Calculated properties

Compound  Space group  Case  Theory  Result
PbTiO₂S  P4/mmm, No. 123  pressurized to 5 GPa  HSE06 hybrid DFT  calculated smallest direct gap 0.628 eV
BiVAs2Cl2  P-6m2  -  PBE+D3(BJ)  formation energy -0.17 eV/atom